Computed values

ordered Si0.5Ge0.5O2 [Cmmm, no. 65] | PBEsol | calculated band gap: 2.57 eV